First-principles data

crystal & symmetry & theory & remark & directionally averaged hole effective mass (harmonic mean) [m0] \\
\hline
GeSn$_{2}$S$_{3}$Se$_{3}$ & Cm & rev-vdW-DF2 & doubtful & 0.597 \\